Simulation summary

We ran RPA@PBEsol//r2SCAN+rVV10 on HBr(ads) on clean W(110) (molecular adsorption, coverage 0.88 nm⁻²) (remark: not checked against measurements; at best metastable, as a reacted form is lower in r2SCAN+rVV10) and found that its E_slab+ads − E_slab − E_ads,free is -0.27 eV.